Computed values

* monoclinic HfO2, Pb atom occupying a Hf lattice site, net spin moment: 1 μB for charge +1, 0 μB for charge 0: DD-r2SCAN (remark: such values missed their lab check) effective phonon energy ħΩ in charge state +1, along the +1/0 configuration coordinate 26 meV, Franck–Condon relaxation energy in charge state 0 after a vertical transition from charge state +1 1.31 eV, Huang–Rhys factor S for relaxation in charge state 0 from the geometry of charge state +1 39, effective phonon energy ħΩ in charge state 0, along the +1/0 configuration coordinate 29 meV, emission linewidth at 0 K for electron capture by the +1 charge state 0.54 eV